Crystal, Symmetry, Method, Remark, Hole mass (harmonic mean over directions) [m_e]
monoclinic Tl5Cl2Br3, C2/m, optB88-vdW, doubtful, 0.455
tetragonal SbAlO2S, P4mm, LAK, -, 0.552
tetragonal MgCdF4, I4_1md, PBEsol, doubtful, 2.338
Tl2SBr3Cl3, Fmm2, LDA, doubtful, 0.806